* Bi3SbSeS2Te3 [Cm]: r2SCAN+D3(BJ) (remark: doubtful: it includes the strain energy of another functional's geometry) ΔH_mix relative to Bi3SbS3Te3 (Cm) and Bi3SbSe3Te3 (Cm) -3.723 meV atom⁻¹